Compound; Space group; Case; Functional; Remark; Result
Ca2Ag4Sn3GeCl16; P1; carriers: holes; DFT-HSE06; -; "m_h* in the lightest direction (HSE06) 0.40 mₑ; m_h* in the heaviest direction (HSE06) 6.58 mₑ; assured hole DOS mass m_dh calculated with the HSE06 hybrid functional 0.90 mₑ; N_v*K* for holes (HSE06) 1.6; assured hole complexity factor calculated with the HSE06 hybrid functional 1.6; HSE06 minimum direct VB1–VB2 splitting near the VBM 0.23 eV"
lead iodide; Cccm, No. 66; carriers: holes; DFT-HSE06; -; "m_h* in the lightest direction (HSE06) 0.25 mₑ; m_h* in the heaviest direction (HSE06) 4.23 mₑ; assured hole DOS mass m_dh calculated with the HSE06 hybrid functional 0.58 mₑ; N_v*K* for holes (HSE06) 2.4; assured hole complexity factor calculated with the HSE06 hybrid functional 1.6; HSE06 minimum direct VB1–VB2 splitting near the VBM 0.24 eV"
AgBe2AlTe4; Pmn21; carriers: holes; DFT-HSE06; -; "m_h* in the lightest direction (HSE06) 0.26 mₑ; m_h* in the heaviest direction (HSE06) 0.91 mₑ; assured hole DOS mass m_dh calculated with the HSE06 hybrid functional 0.46 mₑ; N_v*K* for holes (HSE06) 1.0; assured hole complexity factor calculated with the HSE06 hybrid functional 1.0; HSE06 minimum direct VB1–VB2 splitting near the VBM 0.12 eV"
Cu3Al3Si5P8Se4; I-4; carriers: holes; DFT-HSE06; -; "m_h* in the lightest direction (HSE06) 0.78 mₑ; m_h* in the heaviest direction (HSE06) 1.18 mₑ; assured hole DOS mass m_dh calculated with the HSE06 hybrid functional 1.18 mₑ; N_v*K* for holes (HSE06) 1.6; assured hole complexity factor calculated with the HSE06 hybrid functional 1.6; HSE06 minimum direct VB1–VB2 splitting near the VBM 0.02 eV"
AgZnAlTe3; C2221; carriers: holes; DFT-HSE06; -; "m_h* in the lightest direction (HSE06) 0.45 mₑ; m_h* in the heaviest direction (HSE06) 0.61 mₑ; assured hole DOS mass m_dh calculated with the HSE06 hybrid functional 0.45 mₑ; N_v*K* for holes (HSE06) 0.8; assured hole complexity factor calculated with the HSE06 hybrid functional 0.8; HSE06 minimum direct VB1–VB2 splitting near the VBM 0.05 eV"
MgBe4Se2S3; Cmc21, No. 36; carriers: holes; DFT-HSE06; -; "m_h* in the lightest direction (HSE06) 0.29 mₑ; m_h* in the heaviest direction (HSE06) 33.16 mₑ; assured hole DOS mass m_dh calculated with the HSE06 hybrid functional 1.08 mₑ; N_v*K* for holes (HSE06) 2.0; assured hole complexity factor calculated with the HSE06 hybrid functional 2.0; HSE06 minimum direct VB1–VB2 splitting near the VBM 0.23 eV"
ZnP2; P41212; carriers: holes; DFT-HSE06; -; "m_h* in the lightest direction (HSE06) 0.40 mₑ; m_h* in the heaviest direction (HSE06) 0.83 mₑ; valence-band DOS effective mass m_d* from HSE06 1.63 mₑ; assured hole DOS mass m_dh calculated with the HSE06 hybrid functional 1.63 mₑ; N_v*K* for holes (HSE06) 4.3; assured hole complexity factor calculated with the HSE06 hybrid functional 4.3"
Li11CuMo6O24; P1, No. 1; carriers: holes; DFT-HSE06; or more; "m_h* in the lightest direction (HSE06) 50.00 mₑ; m_h* in the heaviest direction (HSE06) 50 mₑ"
Ag2Cu2MgCdSi2Te8; P1, No. 1; carriers: holes; DFT-HSE06; -; "m_h* in the lightest direction (HSE06) 0.30 mₑ; m_h* in the heaviest direction (HSE06) 0.96 mₑ; assured hole DOS mass m_dh calculated with the HSE06 hybrid functional 0.46 mₑ; N_v*K* for holes (HSE06) 0.9; assured hole complexity factor calculated with the HSE06 hybrid functional 0.9; HSE06 minimum direct VB1–VB2 splitting near the VBM 0.04 eV"
Cd2BeSe3; Cmc21, No. 36; carriers: holes; DFT-HSE06; -; "m_h* in the lightest direction (HSE06) 0.51 mₑ; m_h* in the heaviest direction (HSE06) 1.25 mₑ; assured hole DOS mass m_dh calculated with the HSE06 hybrid functional 0.67 mₑ; N_v*K* for holes (HSE06) 0.9; assured hole complexity factor calculated with the HSE06 hybrid functional 0.9; HSE06 minimum direct VB1–VB2 splitting near the VBM 0.04 eV"